crystal & space group & theory & ε″ (interband, 0.5 eV) & ε″ (interband, 0.75 eV) & ε″ (interband, 1 eV) & ε″ (interband, 1.25 eV) & ε″ (interband, 1.5 eV) & ε″ (interband, 2 eV) \\
\hline
Al$_{5}$W & R$\bar{3}$c, #167 & DFT-r2SCAN & 11 & 8.1 & 20 & 32 & 29 & 29 \\
Ga$_{2}$NiY$_{2}$ & C2/m, #12 & DFT-r2SCAN & 56 & 40 & 32 & 26 & 23 & 14 \\